Computed values

compound, case, method, remark, result
amorphous SiO2 with 4.1 OH groups/nm², "surface O atom (bonded to H and Si, and to Nb of the adsorbate; level with the adsorbate-free surface's top heavy atom) beside the adsorbed product of the step O-H* + O-NbF4* → (O)2NbF3* + HF (earlier: NbF5 monomer binds at O-H and loses F as HF), θ = 0.69 nm⁻²", r²SCAN+rVV10, "one small patch, and a learned potential made the glass; the surface is metastable, as it has a lower form; the product may have lower forms", O–H bond length 0.96 Å; O–Si bond length 1.67 Å; O–Nb(ads) bond length 2.36 Å
F-covered Si(100)-p(2×1) with all dimers doubly occupied (one F per dimer Si), "O atom (in C5H2F6O2; bonded to H and C; donating an H bond to O) of reacted hexafluoroacetylacetone (enol) (inserted into a surface Si-Si bond), θ = 0.85 nm⁻²", r²SCAN+rVV10, other products may be lower, "O–H bond length 0.97 Å; O–C bond length 1.33 Å; length of the hydrogen bond donated to oxygen, measured between H and the acceptor 2.00 Å; Δz above the uppermost heavy atom of the adsorbate-free surface 2.0 Å"
"HfO2(-111) (monoclinic, hydroxylated, 2.3 terminal OH + 2.3 bridging OH + 2.3 H2O per nm²)", "surface O atom (bonded to H and Hf, and to Zr of the adsorbate; accepting an H bond from O, donating an H bond to O; 0.2 Å below the adsorbate-free surface's top heavy atom) beside reacted Zr(NMe2)4 (turned into C8H26N4Zr (with H2 from the slab, on O)), θ = 0.76 nm⁻²", r²SCAN+rVV10, other products may be lower, "O–H bond length 1.04 Å; O–Hf bond length 2.34 Å; O–Zr(ads) bond length 2.01 Å; H···A hydrogen-bond length (accepted from O) 2.11 Å; length of the hydrogen bond donated to oxygen, measured between H and the acceptor 1.49 Å"